Calculated properties

At the RPBE//r2SCAN+rVV10 level, the reaction Hf* + 4 F* + 3 Sn(acac)2(g) → HfF(acac)3(g) + 3 SnF(acac)(g) at the added Hf atom (originally bonded to 6 F) on HfF₄(100) with one added HfF₄ unit (1.52 nm² surface cell) (remark: r2SCAN+rVV10 missed its lab check on which materials etch) shows an overall reaction energy, normalized per atom removed of -0.85 eV. According to r2SCAN+rVV10, the reaction Al* + 3 F* + Hacac(g) → AlF2(acac)(g) + HF(g) at the added Al atom (originally bonded to 5 F) on AlF₃/α-AlF₃(011̄2) with one AlF₃ unit added (1.92 nm² surface cell) (remark: this method missed its lab check on which materials etch) has an overall reaction energy, normalized per atom removed of 2.32 eV. At the ωB97M-V//r2SCAN+rVV10 level, the reaction Al* + 3 F* + CO(g) → Al vacancy + AlF3(CO)(g) at a top Al atom (originally bonded to 3 F and 3 O) on fluorine-passivated α-Al₂O₃(0001) with 10.2 fluorine atoms per nm² (rebuilt surface, 1.37 nm² simulation cell) (remark: not checked against measurements; the starting site has a lower form; the surface has many rebuilt forms, and lower ones may exist) shows an overall reaction energy, normalized per atom removed of 3.96 eV.